{"formula": "LuCdAl", "sg": "P63mc", "xc": "r²SCAN", "average volume per atom [Å3/atom]": 21.7}
{"formula": "monoclinic BaB2S4", "sg": "No. 9", "xc": "HSE06", "calculated band gap [eV]": 3.68}
{"formula": "monoclinic BaMgAs2S5", "sg": "No. 5", "xc": "HSE06", "calculated E_g^dir [eV]": 3.36}
{"formula": "rhombohedral LiOsWO6", "sg": "No. 146", "xc": "HSE06", "calculated band gap [eV]": 0.72}
{"formula": "BaPtSbF", "sg": "P4/nmm", "xc": "r²SCAN", "theoretical density [g/cm3]": 8.35, "E_coh [eV per atom]": 4.85, "density of states at the Fermi level [per eV per atom]": 0.352}
{"formula": "Rb2NiF5", "sg": "P4/mmm", "xc": "r²SCAN+U", "ferromagnetic stabilization energy at fixed geometry [meV per magnetic atom]": -74.7, "shift in FM stabilisation energy relative to antiparallel order for each 1% of volume expansion [meV per magnetic atom]": 0.46, "relative volume difference between parallel and antiparallel spin alignments (parallel minus antiparallel) [%]": 0.20, "FM/AFM ratio of local magnetic moment magnitudes": 1.05, "proportion of the energy gain from antiparallel spin ordering removed by expanding the cell volume by 1% [%]": 0.6, "E_↑↑ − E_↑↓ with the same cell and atomic positions for both spin configurations [meV per magnetic atom]": 75}
{"formula": "monoclinic K2Be(SO4)2", "sg": "No. 5", "xc": "DD-r²SCANH", "calculated band gap [eV]": 10.24}
{"formula": "tetragonal Pd4CuHg2Sn", "sg": "No. 123", "xc": "r²SCAN", "net magnetic moment μ [Bohr magnetons per atom]": 0.00}
{"formula": "Bi2CuO2Br3", "sg": "Cmcm", "xc": "vdW-DF3-opt2", "calculated band gap [eV]": 0.31}
{"formula": "trigonal ZnGeTeO6", "sg": "No. 149", "xc": "r²SCAN", "enthalpy of formation [eV per atom]": -1.43}
{"formula": "orthorhombic cobaltous chromate (CoCrO4)", "sg": "No. 63", "xc": "r²SCAN", "largest altermagnetic band splitting [eV]": 0.08, "mean altermagnetic band splitting [eV]": 0.020, "E(lowest non-altermagnetic order) − E(lowest altermagnetic order) [meV per magnetic atom]": -1.4}
{"formula": "cubic TlCoF3", "sg": "No. 221", "xc": "r²SCAN+U", "enthalpy of formation [eV per atom]": -2.21}
{"formula": "rhombohedral TiNbCN", "sg": "No. 160", "xc": "r²SCAN", "net magnetic moment μ [Bohr magnetons per atom]": 0.00}
{"formula": "Pb3ZrF10", "sg": "Cmcm", "xc": "DD-r²SCANH with spin-orbit coupling", "calculated band gap [eV]": 7.35}
{"formula": "SnF3", "sg": "Pm-3m", "xc": "GGA-PBE", "net magnetic moment μ [Bohr magnetons per atom]": 0.00}
{"formula": "triclinic GaV3O6", "sg": "No. 1", "xc": "r²SCAN+U+rVV10", "net magnetic moment μ [Bohr magnetons per atom]": 0.00}
{"formula": "cubic Co3Sb4O6F6", "sg": "No. 217", "xc": "r²SCAN", "theoretical density [g/cm3]": 5.30, "energy above the convex hull of competing phases [meV per atom]": 18, "E_coh [eV per atom]": 4.25}
{"formula": "CsW2Cl7", "sg": "P42/mmc", "xc": "r²SCAN+U", "enthalpy of formation [eV per atom]": -1.26}
{"formula": "cubic Zr3InC", "sg": "No. 221", "xc": "r²SCAN", "net magnetic moment μ [Bohr magnetons per atom]": 0.00}
{"formula": "tetragonal Bi3O4I", "sg": "No. 123", "xc": "DD-r²SCANH with spin-orbit coupling", "DD-r²SCANH E_g(min. direct) − E_g(fundamental) [eV]": 0.26}
{"formula": "orthorhombic Y4NiSb4", "sg": "No. 71", "xc": "r²SCAN", "calculated band gap [eV]": 0.00}
{"formula": "LaLuTe3", "sg": "Cmcm", "case": "start: r²SCAN", "xc": "G0W0@r²SCAN", "minimum direct G0W0 band gap (r2SCAN starting point) [eV]": 1.43, "difference between the direct and fundamental band gaps (G0W0 from r2SCAN) [eV]": 0.36}
{"formula": "rhombohedral LuAgS2", "sg": "No. 166", "xc": "HSEsol", "enthalpy of formation [eV per atom]": -1.46}
{"formula": "triclinic TlAg(NO2)2", "sg": "No. 1", "xc": "r²SCAN", "net magnetic moment μ [Bohr magnetons per atom]": 0.00}
{"formula": "cubic Sr2MgH6", "sg": "No. 225", "xc": "r²SCANh", "calculated E_g^dir [eV]": 3.06, "theoretical density [g/cm3]": 3.03}
{"formula": "MgCd", "sg": "Pmma", "xc": "r²SCANh", "enthalpy of formation [eV per atom]": -0.11, "experiment": "formation enthalpy -16.7 kJ/mol for MgCd (298 K)"}
{"formula": "orthorhombic tungsten(IV) telluride (WTe2)", "sg": "No. 62", "xc": "r²SCAN+D4", "average volume per atom [Å3/atom]": 26.6}
{"formula": "monoclinic AgHgI3", "sg": "No. 9", "xc": "r²SCAN+rVV10", "enthalpy of formation [eV per atom]": -0.29}
{"formula": "hexagonal VC2", "sg": "No. 191", "case": "NSP calculation", "xc": "GGA-PBE", "average volume per atom [Å3/atom]": 8.3}
{"formula": "tetragonal SrMnCl4", "sg": "No. 88", "xc": "r²SCAN+U", "theoretical density [g/cm3]": 2.98, "energy above the convex hull of competing phases [meV per atom]": 16}
{"formula": "orthorhombic GdPdAl", "sg": "No. 62", "xc": "r²SCAN", "net magnetic moment μ [Bohr magnetons per atom]": 0.00}
{"formula": "MnFe2O4", "sg": "I-42d", "xc": "r²SCAN+U", "calculated E_g^dir [eV]": 2.55}